A surface Zr atom (bonded to 6 O, and to F of the adsorbate; 1.1 Å below the adsorbate-free surface's top heavy atom) beside intact adsorbed XeF2 on clean m-ZrO2(-111) (surface concentration Γ = 0.75 nm⁻²) was studied in r2SCAN+rVV10 (remark: at best metastable, as a reacted form is lower), where its shortest bond length Zr-O equals 2.07 Å, its longest bond length Zr-O equals 2.32 Å and its bond length Zr-F (to the adsorbate) equals 2.29 Å.